Computed values

Within r2SCAN+rVV10 and r2SCAN, Ba2GeS4 (space group P2_1/m) is found to have a strongest infrared line of 381 cm-1, a strongest infrared line's intensity of 402 km/mol, a total infrared intensity of 2043 km/mol and a highest polar longitudinal frequency of 426 cm-1.
ZnNiFeF6 (space group P42nm) was studied in r2SCAN+U and HSE06, where its strongest infrared line equals 417 cm-1, its strongest infrared line's intensity equals 828 km/mol, its total infrared intensity equals 2029 km/mol and its highest polar longitudinal frequency equals 535 cm-1.
Within r2SCAN, SnZrF6 (space group Fm-3m) is found to have a strongest infrared line of 400 cm-1, a strongest infrared line's intensity of 3650 km/mol, a total infrared intensity of 4700 km/mol and a highest polar longitudinal frequency of 582 cm-1.
Ba2ZnIrO6 (space group Fm-3m) was studied in r2SCAN and HSE06, where its strongest infrared line equals 572 cm-1, its strongest infrared line's intensity equals 4589 km/mol, its total infrared intensity equals 10021 km/mol and its highest polar longitudinal frequency equals 690 cm-1.
Within r2SCAN, WDyO4Cl (space group C2/m) is found to have a strongest infrared line of 787 cm-1, a strongest infrared line's intensity of 1318 km/mol, a total infrared intensity of 4844 km/mol and a highest polar longitudinal frequency of 1008 cm-1.
Ru7Sr2O18 (space group P-1) was studied in PBEsol+U, where its strongest infrared line equals 572 cm-1, its strongest infrared line's intensity equals 3678 km/mol, its total infrared intensity equals 33243 km/mol and its highest polar longitudinal frequency equals 777 cm-1.
Within r2SCAN, VCa2N3 (space group C2/c) is found to have a strongest infrared line of 692 cm-1, a strongest infrared line's intensity of 1650 km/mol, a total infrared intensity of 8526 km/mol and a highest polar longitudinal frequency of 965 cm-1.
FeSeO4 (space group Cmcm) was studied in r2SCAN+U and HSE06, where its strongest infrared line equals 772 cm-1, its strongest infrared line's intensity equals 669 km/mol, its total infrared intensity equals 2859 km/mol and its highest polar longitudinal frequency equals 943 cm-1.
Mg3Nb2O8 (space group Cmce) was studied in r2SCAN, where its strongest infrared line equals 752 cm-1, its strongest infrared line's intensity equals 1665 km/mol, its total infrared intensity equals 9799 km/mol and its highest polar longitudinal frequency equals 891 cm-1.
Within r2SCAN, AlCu2BSe4 (space group I-4) is found to have a strongest infrared line of 534 cm-1, a strongest infrared line's intensity of 735 km/mol, a total infrared intensity of 2027 km/mol and a highest polar longitudinal frequency of 550 cm-1.
SrNbSbO6 (space group P-31c) was studied in r2SCAN, where its strongest infrared line equals 444 cm-1, its strongest infrared line's intensity equals 3014 km/mol, its total infrared intensity equals 8222 km/mol and its highest polar longitudinal frequency equals 713 cm-1.
Within r2SCAN+rVV10 and r2SCAN, SbS2 (space group C2/m) is found to have a strongest infrared line of 24 cm-1, a strongest infrared line's intensity of 876 km/mol, a total infrared intensity of 1762 km/mol and a highest polar longitudinal frequency of 344 cm-1.
Within r2SCAN, Na3SiO3(OH)·H2O (space group P2_1/c) is found to have a strongest infrared line of 3151 cm-1, a strongest infrared line's intensity of 2164 km/mol, a total infrared intensity of 10957 km/mol and a highest polar longitudinal frequency of 3219 cm-1.
Within r2SCAN, LiKO (space group Cmce) is found to have a strongest infrared line of 592 cm-1, a strongest infrared line's intensity of 261 km/mol, a total infrared intensity of 1050 km/mol and a highest polar longitudinal frequency of 694 cm-1.
Fe2RbTe3 (space group Cmcm) was studied in r2SCAN+rVV10 and PBEsol+U, where its strongest infrared line equals 205 cm-1, its strongest infrared line's intensity equals 292 km/mol, its total infrared intensity equals 521 km/mol and its highest polar longitudinal frequency equals 255 cm-1.
BaSb2S4 (space group P2_1/c) was studied in r2SCAN+rVV10 and r2SCAN, where its strongest infrared line equals 140 cm-1, its strongest infrared line's intensity equals 392 km/mol, its total infrared intensity equals 3724 km/mol and its highest polar longitudinal frequency equals 350 cm-1.